{"compound": "Ba₂Ge₂Se₅", "space_group": "Pnma", "method": "r2SCAN+rVV10", "volume [Å^3/atom]": 29}
{"compound": "elpasolite K2NaScF6", "space_group": "Fm-3m", "method": "r2SCAN+rVV10", "mass per unit volume [g/cc]": 2.93, "energy relative to competing phases [meV/atom]": -27, "cohesion energy [eV per atom]": 4.86}
{"compound": "KBaNbO₄", "space_group": "Aem2", "method": "HSE06 hybrid DFT", "net magnetic moment μ [μB per atom]": 0.0}
{"compound": "Ba₂OI₂", "space_group": "Ibam", "method": "r2SCAN+rVV10", "theoretical electronic band gap [eV]": 3.2}
{"compound": "CaHg₃", "space_group": "P6₃/mmc", "method": "r2SCAN meta-GGA", "net magnetic moment μ [μB per atom]": 0.0}
{"compound": "ordered Ta₀.₅Nb₀.₅O₂Br", "space_group": "Cm", "method": "r2SCAN meta-GGA", "conduction-band effective mass [mₑ]": 0.67}
{"compound": "TiWSb₂O₈", "space_group": "P1", "method": "r2SCAN+rVV10", "volume [Å^3/atom]": 13}
{"compound": "Zr₂RhIrBi₂", "space_group": "P4̄m2", "method": "r2SCAN+rVV10", "E_f [eV per atom]": -0.8}
{"compound": "ScCuSn", "space_group": "P6₃mc", "method": "r2SCAN meta-GGA", "net magnetic moment μ [μB per atom]": 0.0}
{"compound": "Hg₃Ge₃Si₅O₁₇", "space_group": "P1", "method": "r2SCAN meta-GGA", "volume [Å^3/atom]": 16}
{"compound": "ordered Hg₀.₅Cd₀.₅Se", "space_group": "P3m1", "method": "r2SCAN meta-GGA", "volume [Å^3/atom]": 29}
{"compound": "ScZr₂O₅Br", "space_group": "P2₁/m", "method": "HSE06+D3", "electronic contribution to the dielectric constant": 4.24, "lowest zone-centre optical mode frequency [cm^-1]": 36, "highest optical phonon frequency for q → 0 including the nonanalytic term [cm^-1]": 759, "minimum eigenvalue of the static dielectric tensor": 8.48}
{"compound": "SrSiN₂", "space_group": "R3̄m", "method": "r2SCAN meta-GGA", "E_f [eV per atom]": -0.6}
{"compound": "TlHg₅Cl₁₁", "space_group": "C2/m", "method": "r2SCAN+rVV10", "mass per unit volume [g/cc]": 5.85, "energy relative to competing phases [meV/atom]": -2, "cohesion energy [eV per atom]": 2.10}
{"compound": "BaAg₂Ge₂", "space_group": "I4/mmm", "method": "r2SCAN meta-GGA", "flat-surface absorptance averaged over the solar spectrum [%]": 48, "quasi-static Q_LSPR (−ε_1/ε_2) at 633 nm": 0.00, "reflectivity at 633 nm [%]": 41, "T_vis (daylight, 10 nm thick film) [%]": 37, "reflectance contrast between polarisations at 633 nm [points]": 13, "principal plasma energy ratio ħω_p,mid/ħω_p,max": 0.76}
{"compound": "LuScNi₂B₈", "space_group": "Amm2", "method": "r2SCAN meta-GGA", "mass per unit volume [g/cc]": 6.55, "cohesion energy [eV per atom]": 6.19, "DOS at the Fermi level [per eV per atom]": 0.309}
{"compound": "BaCN₂", "space_group": "I4/mcm", "method": "r2SCAN meta-GGA", "E_f [eV per atom]": -0.9, "lab value": "BaCN2 (phase not stated): formation enthalpy -63.8 kcal/mol (298 K)"}
{"compound": "Ti₂CF₂", "space_group": "R3̄m", "method": "r2SCAN+rVV10", "photon-energy span of the hyperbolic band [eV]": 0.00, "C*": 7, "L* value": 67, "red–green coordinate a*": -7, "CIELAB yellow-blue coordinate b*": 3, "flat-surface absorptance averaged over the solar spectrum [%]": 64}
{"compound": "Rb₂SbClF₄", "space_group": "Cmcm", "method": "HSE06 hybrid DFT", "theoretical minimum direct energy gap [eV]": 5.55}
{"compound": "D023 TiAl₃", "method": "r2SCAN with the coupling to phonons", "electronic heat capacity coefficient γ_el (r2SCAN functional) [mJ/(mol K²)]": 3.42}
{"compound": "Heusler ScNi₂Sn", "method": "r2SCAN meta-GGA", "net magnetic moment μ [μB per atom]": 0.0}
{"compound": "MgCdGeSe₄", "space_group": "Pnma", "system": "start: r²SCAN", "method": "GW (G0W0@r2SCAN)", "theoretical electronic band gap [eV]": 2.4}
{"compound": "K4BeSb2", "space_group": "R-3m", "method": "r2SCAN meta-GGA", "mass per unit volume [g/cc]": 2.39, "energy relative to competing phases [meV/atom]": -13, "cohesion energy [eV per atom]": 2.26}
{"compound": "K₃LuV₂O₈", "space_group": "P3̄m1", "method": "r2SCAN meta-GGA", "static relative permittivity": 14}
{"compound": "SbAsO₄", "space_group": "I4₁/amd", "method": "r2SCAN meta-GGA", "mass per unit volume [g/cc]": 5.31, "energy relative to competing phases [meV/atom]": 141, "cohesion energy [eV per atom]": 4.05}
{"compound": "ThNCl", "space_group": "P4/nmm", "method": "r2SCAN+rVV10", "mass per unit volume [g/cc]": 8.10, "energy relative to competing phases [meV/atom]": -327, "cohesion energy [eV per atom]": 6.67}
{"compound": "BaTaNbO₆", "space_group": "P2/m", "method": "r2SCAN meta-GGA", "net magnetic moment μ [μB per atom]": 0.0}
{"compound": "KHgSnF₆", "space_group": "P1", "method": "r2SCAN meta-GGA", "net magnetic moment μ [μB per atom]": 0.0}
{"compound": "NbBeB", "space_group": "P6̄m2", "method": "r2SCAN meta-GGA", "E_f [eV per atom]": -0.7}
{"compound": "Na2TlAs5S9", "space_group": "P1", "method": "r2SCAN+rVV10", "net magnetic moment μ [μB per atom]": 0.0}
{"compound": "ordered MgSe₀.₇₅S₀.₂₅", "space_group": "R3m", "method": "r2SCAN+rVV10", "net magnetic moment μ [μB per atom]": 0.0}
{"compound": "YCuGe", "space_group": "P6₃/mmc", "method": "r2SCAN meta-GGA", "current spin polarisation (positive for majority spin) [%]": 0.0, "minimum plasma frequency over all directions [eV]": 1.75, "plasma frequency maximized over polarization directions [eV]": 3.00, "ρλ product [10⁻¹⁶ Ω m²]": 34.7, "resistivity × electron MFP, best axis [10⁻¹⁶ Ω m²]": 28.1, "resistivity–mean free path product along the least favorable axis [10⁻¹⁶ Ω m²]": 64.8}